Calculated properties

compound  space group  method  remark  result
monoclinic Zn<sub>2</sub>Ta<sub>2</sub>O<sub>7</sub>  C2/c, monoclinic  r²SCAN  elastically unstable  stiffness matrix element C<sub>11</sub> 204 GPa; stiffness matrix element C<sub>12</sub> 77.2 GPa; stiffness matrix element C<sub>13</sub> 83.4 GPa; stiffness matrix element C<sub>22</sub> 81.3 GPa; stiffness matrix element C<sub>23</sub> 42.3 GPa; stiffness matrix element C<sub>33</sub> 125 GPa
AgCo2F12  P-1  r²SCAN+U+rVV10  -  stiffness matrix element C<sub>11</sub> 48.9 GPa; stiffness matrix element C<sub>12</sub> 15.2 GPa; stiffness matrix element C<sub>13</sub> 17.6 GPa; stiffness matrix element C<sub>22</sub> 76.9 GPa; stiffness matrix element C<sub>23</sub> 18.5 GPa; stiffness matrix element C<sub>33</sub> 42.8 GPa
double perovskite Ca<sub>2</sub>MgTeO<sub>6</sub>  -  r²SCAN  -  stiffness matrix element C<sub>11</sub> 246 GPa; stiffness matrix element C<sub>12</sub> 87.5 GPa; stiffness matrix element C<sub>13</sub> 92.0 GPa; stiffness matrix element C<sub>22</sub> 241 GPa; stiffness matrix element C<sub>23</sub> 88.7 GPa; stiffness matrix element C<sub>33</sub> 240 GPa
orthorhombic TaRhS<sub>4</sub>  Pmn2<sub>1</sub>, orthorhombic  r²SCAN+rVV10  -  stiffness matrix element C<sub>11</sub> 191 GPa; stiffness matrix element C<sub>12</sub> 45.2 GPa; stiffness matrix element C<sub>13</sub> 15.3 GPa; stiffness matrix element C<sub>22</sub> 147 GPa; stiffness matrix element C<sub>23</sub> 14.0 GPa; stiffness matrix element C<sub>33</sub> 40.0 GPa
tetragonal La<sub>4</sub>YSn<sub>3</sub>  I4/mcm, tetragonal  r²SCAN  -  stiffness matrix element C<sub>11</sub> 102 GPa; stiffness matrix element C<sub>12</sub> 35.1 GPa; stiffness matrix element C<sub>13</sub> 28.6 GPa; stiffness matrix element C<sub>33</sub> 73.7 GPa; stiffness matrix element C<sub>44</sub> 13.3 GPa; stiffness matrix element C<sub>66</sub> 18.1 GPa
monoclinic OsC<sub>3</sub>O<sub>3</sub>I<sub>2</sub>  C2/m, monoclinic  r²SCAN+rVV10  -  stiffness matrix element C<sub>44</sub> 3.3 GPa; stiffness matrix element C<sub>55</sub> 9.2 GPa; stiffness matrix element C<sub>66</sub> 6.8 GPa; stiffness matrix element C<sub>15</sub> 0.1 GPa; stiffness matrix element C<sub>25</sub> -0.2 GPa; stiffness matrix element C<sub>35</sub> -1.2 GPa
triclinic MgTi<sub>5</sub>S<sub>10</sub>  P-1, triclinic  r²SCAN  -  stiffness matrix element C<sub>45</sub> -0.7 GPa; stiffness matrix element C<sub>46</sub> -1.2 GPa; stiffness matrix element C<sub>56</sub> 16.6 GPa
triclinic ordered Hf<sub>0.25</sub>Zr<sub>0.75</sub>O<sub>2</sub>  P-1, triclinic  r²SCAN  -  stiffness matrix element C<sub>11</sub> 326 GPa; stiffness matrix element C<sub>12</sub> 90.5 GPa; stiffness matrix element C<sub>13</sub> 176 GPa; stiffness matrix element C<sub>22</sub> 257 GPa; stiffness matrix element C<sub>23</sub> 166 GPa; stiffness matrix element C<sub>33</sub> 406 GPa